Formula, Space group, Theory, Result, experiment
PbAl2Sb2O7, #155, HSE06, calculated band gap 3.80 eV, -
wolframite-type MnMoO4, P2/c, r2SCAN+U, energy of formation -2.07 eV/atom, "MnMoO4 (monoclinic, C2/m): formation enthalpy -1191.6 kJ/mol, or -2.0584 eV/atom (298 K)"